Calculated properties

orthorhombic BaCaZn₂Ge₂ in Imm2 by HISS -> density of states within about 0.4 eV of the Fermi energy 0.121 states/eV per atom, excess enthalpy over a mechanical mixture of P63/mmc BaZnGe and P63/mmc CaZnGe 31.46 meV/atom
In2GeO in R-3m by BEEF-vdW -> formation energy -0.51 eV atom⁻¹
orthorhombic CsHO in Cmc2₁, (001) in-plane biaxial strain of +3%, no out-of-plane cell relaxation by DFT-PBEsol -> lowest Γ-point phonon frequency excluding acoustic modes (imaginary reported as negative) 50.38 1/cm, relative permittivity εr (electronic contribution, averaged over directions) 3.011, zero-frequency electronic refractive index (directional average) 1.735
cubic K₂HfTaO₆ in Fm-3m by DFT-PBEsol -> lowest Γ-point phonon frequency excluding acoustic modes (imaginary reported as negative) 146.8 1/cm